First-principles data

[r2SCAN] NdPdTl (space group No. 189): Nd-5d N(EF) per eV per Nd atom = 0.96, Pd-4d N(EF) per eV per Pd atom = 0.21, Tl-6s N(EF) per eV per Tl atom = 0.038, Tl-6p N(EF) per eV per Tl atom = 0.85
[r2SCAN] Li6CaAmO6 (space group No. 163): effective mass of electrons in the (001) plane = 14 m_e, conduction-band effective mass along c = 8.4 m_e
[r2SCAN] Pd2V3TeS6 (space group P-62m): principal component of the electric field gradient at the vanadium site = -3.83 ×10²¹ V/m², η of the EFG at V = 0.16, abs(CQ) for V = 4.82 MHz, highest zero-field quadrupole resonance frequency of the V nuclei = 1.03 MHz, principal component of the electric field gradient at the tellurium site = 51.5 ×10²¹ V/m², η of the EFG at Te = 0.00
[r2SCAN] Ag4CdSi2S7 (space group No. 9): Ag 4d PDOS per atom integrated over occupied states = 9.9, occupied Ag 4d band center relative to the valence band maximum = -3.02 eV, Cd 4d PDOS per atom integrated over occupied states = 10, occupied Cd 4d band center relative to the valence band maximum = -8.53 eV, Si 3p PDOS per atom integrated over occupied states = 2.2, S 3p PDOS per atom integrated over occupied states = 4.8